gallium(III) nitride in P6_3mc, tin on the gallium sublattice at a threading edge dislocation with b = 1/3⟨11-20⟩, Burgers vector 1/3⟨11-20⟩, line along [0001], glide plane (1-100), core structure: 5/7 ring, one defect per 10.4 Å of line by r2SCAN meta-GGA (remark: this method missed its lab check in Si) -> binding energy to the dislocation (positive = attractive) at a Fermi level 1.14 eV above the VBM 0.60 eV, binding energy to the dislocation (positive = attractive) at a Fermi level 1.99 eV above the VBM 1.32 eV
ordered Hf0.5Zr0.5O2 in P-1, H(O) defect, ordered alloy, Wyckoff position 2i with 1 Hf, 2 Zr and 1 O neighbors at an average distance of 2.20 Å by r2SCAN with HSE06 band edges + a polaron self-interaction correction (remark: the carriers may be the host's own; a charge may not be stable; the host's gap may be too narrow; the carriers probably lie mostly on the host's atoms; this method missed its lab check) -> (+/0) defect level above the top of the valence band 4.78 eV, (+/0) defect level below the bottom of the conduction band 0.60 eV
bare Mo(110), ordered monolayer of the alkyne C8H6 (R-C≡CH → RCC* + ½ H2, R = phenyl), 3.58 molecules per nm², 1 per cell by BEEF-vdW on rev-vdW-DF2 geometries (remark: this kind of calculation missed its lab check; such changes were mostly too negative) -> work-function modification Δϕ due to the coating -0.58 eV
amorphous Al2O3 with 7.2 F/nm², reaction Al(py)* + pyridine(g) → Al(py)2* (py = pyridine) at a top Al atom (originally bonded to 2 O and 2 F), lateral cell area of 1.11 nm² by r2SCAN+rVV10 (remark: not checked against measurements; a state may be metastable; crowded by its periodic images; one patch of a glass that a learned potential made; the surface is metastable, as it has a lower form) -> ΔE_uptake of the ligand -0.77 eV
GB diffusion of Cr in the Σ5 (310)[001] symmetric tilt GB of fcc Au by RPBE (remark: the same calculation in r2SCAN missed its lab check) -> energy of substitutional Cr relative to the lowest-energy Cr configuration there 0.00 eV, substitutional chromium–gold vacancy pair energy relative to the most stable chromium state there 0.15 eV
H3O⁺-assisted hydrolysis of Si(OSiH3)F2–OSiH3 (a cluster mimicking SiO2) at the Si–O bond in water, explicit solvation by 3 further H2O, 1 mol dm⁻³ etchant, by an associative mechanism by PBE0-D3(BJ)/SMD//B3LYP-D4 (remark: this method missed its lab check; probably too high, as the hydronium must stay beside the bond) -> G(reactant complex) − G(separated reactants) at 25 °C 38.9 kJ mol⁻¹, Gibbs free energy of the first transition state (Si-O bond formation) relative to the separated reactants at 25 °C 76.0 kJ mol⁻¹, relative Gibbs energy of intermediate 1 (adduct, 25 °C, separated reactants = 0) 70.2 kJ mol⁻¹, relative free energy of the second transition structure (H transfer) at 25 °C, with the sum of the isolated reactants set to zero 77.8 kJ mol⁻¹, second-intermediate free energy referenced to the free reactants (adduct, 25 °C) 78.1 kJ mol⁻¹, Gibbs free energy of the third intermediate (adduct) relative to the separated reactants at 25 °C 77.8 kJ mol⁻¹
isolated neutral Al–Cs atom pair, state: lowest found, energy reference: free atoms by scalar-relativistic LDA (remark: not checked against measurements) -> interaction energy at a separation of 0.6 Å 785.7 eV, interaction energy at a separation of 0.7 Å 481.1 eV, interaction energy at a separation of 0.8 Å 301.0 eV, interaction energy at a separation of 0.9 Å 197.4 eV, interaction energy at a separation of 1 Å 135.7 eV, interaction energy at a separation of 1.1 Å 96.34 eV
AlH2* → AlH* + H* on the Al-terminated θ-CuAl2(001) surface by harmonic transition-state theory on rev-vdW-DF2 (remark: this method missed its lab check on barriers; the saddle is mainly another motion than the bond's breaking) -> log10 kf(200 °C) in s⁻¹ 8.8, log10 kf(300 °C) in s⁻¹ 9.6, log10 kf(400 °C) in s⁻¹ 10.1, common logarithm of the rate constant of the back reaction in s⁻¹ per site, at 300 °C and unit coverages 10.6